DFT results

crystal  symmetry  case  method  remark  formation energy [eV]
VNbC  C2/m  neutral antisite Nb on the vanadium sublattice (Nb_{V}), 36-atom cell, from the pure elements  optPBE-vdW  doubtful: it includes the strain energy of another functional's geometry  -0.1